Computed values

Within ωB97M-V/SMD//B3LYP-D4, water-induced B-N bond scission in the B(NH2)(OH)-NHB(NH2)2 model cluster for boron nitride, aqueous phase (3 further explicit waters, in pure water, associative path) (remark: this method missed its lab check) is found to have a relative electronic energy of intermediate 3 (adduct, separated reactants as zero) of -27.8 kJ mol⁻¹, an electronic energy of TS4 (H transfer) relative to the separated reactants of -16.0 kJ mol⁻¹, an electronic energy of INT4 (adduct) relative to the separated reactants of -30.4 kJ mol⁻¹, a ΔE_elec(separated reactants → TS5, B–N bond breaking) of -19.0 kJ mol⁻¹ and an E_elec(PC) rel. to isolated reactants of -66.0 kJ mol⁻¹.
the reaction of the silicon oxynitride model cluster Si(OSiH3)(NH2)2-NHSiH3 with aqueous H2F3⁻ to break the Si–N bond (3 further explicit waters, etchant at 1 mol/L, associative path) was studied in ωB97M-V/SMD//B3LYP-D4 (remark: this method missed its lab check), where its relative electronic energy of intermediate 3 (adduct, separated reactants as zero) equals -185.4 kJ mol⁻¹, its electronic energy of TS4 (H transfer) relative to the separated reactants equals -137.0 kJ mol⁻¹, its electronic energy of INT4 (adduct) relative to the separated reactants equals -147.2 kJ mol⁻¹, its E(TS5) − E(separated reactants), H transfer equals -130.0 kJ mol⁻¹, its relative electronic energy of adduct IM5 (separated reactants as zero) equals -151.6 kJ mol⁻¹ and its electronic energy of the sixth transition state relative to the separated reactants, Si-N breaks equals -125.3 kJ mol⁻¹.
the reaction of H3PO4 in water that breaks the Si-O bond of Si(OH)3-OSi(CH3)3 (cluster model of a silylated oxide or low-k film) (3 further explicit waters, etchant at 1 mol/L, associative path) was studied in ωB97M-V/SMD//B3LYP-D4 (remark: this method missed its lab check), where its relative electronic energy of intermediate 3 (adduct, separated reactants as zero) equals 4.3 kJ mol⁻¹, its electronic energy of TS4 (H transfer) relative to the separated reactants equals 6.7 kJ mol⁻¹, its electronic energy of INT4 (adduct) relative to the separated reactants equals -8.8 kJ mol⁻¹, its ΔE_elec(separated reactants → TS5, Si–O bond breaking) equals -6.9 kJ mol⁻¹ and its E_elec(PC) rel. to isolated reactants equals -43.5 kJ mol⁻¹.
Si–N bond cleavage in Si(CH3)(NH2)2-NHSiH3 (SiCN cluster model) by HF with H3PO4 in aqueous solution (3 further explicit waters, etchant at 1 mol/L, its parts already together, associative path) was studied in ωB97M-V/SMD//B3LYP-D4 (remark: this method missed its lab check), where its relative electronic energy of intermediate 3 (adduct, separated reactants as zero) equals -189.8 kJ mol⁻¹, its TS4 electronic energy relative to infinitely separated reactants (Si-N bond scission) equals -161.9 kJ mol⁻¹ and its E_elec(PC) rel. to isolated reactants equals -202.5 kJ mol⁻¹.